2H-phase WS$_2$ (P63/mmc) with 6.25% substitution of I for S (dopant density 2.3×10²¹ cm⁻³), non-SOC calculation, bulk layered phase, ordered array of charge-neutral dopants, undoped lattice constants from r2SCAN+rVV10; TASK on r2SCAN+rVV10 geometries (remark: not checked against measurements); E$_F$ − E$_C$ (rigid-band approximation, undoped host at the same electron concentration): 0.218 eV; density of states at the Fermi energy for a rigid-band model of the pristine host with equal electron density: 1.6e+22 per eV per cm³
HfO$_2$/SiO$_2$/strained-Si$_{0.75}$Ge$_{0.25}$(001) stack (Si in-plane lattice parameter), O atom (bonded to 2 Si at 1.61 to 1.64 Å with an angle of 128°; 3.8 Å from the defect's centre; 0.9 Å into the amorphous SiO2 from the Si0.75Ge0.25/SiO2 interface at the channel's upper face) at P on Si's site with added H (charge 0; 1.9 Å into the Si0.75Ge0.25 from the Si0.75Ge0.25/SiO2 interface at the channel's upper face) in a stack; r2SCAN ΔSCF on HSE06 geometries (remark: atoms' shifts narrowly missed their lab check; one small model of the interface; the alloy is an ordered stand-in); O 1s BE shift vs. the mean BE inside defect-free a-SiO$_2$ on the channel's top surface: -0.80 eV